DFT results

| Compound | Case | Method | Calculated band gap [eV] |
|---|---|---|---|
| Zn$_{2}$LaMg$_{2}$ | (100)-oriented film, slab thickness of about 9 Å, indexed in the ordered cell, La atoms nearest the surface replaced with Sc | r2SCAN meta-GGA | 0.00 |